{"compound": "CaSnPb3S5", "space_group": "Imm2", "method": "PET-MAD-S 1.6 (machine-learned potential)", "remark": "doubtful: the cell and its end members may not have kept one structure", "energy of mixing from CaPb4S5 and CaSn4S5 in the Immm structure [meV/atom]": 4.388}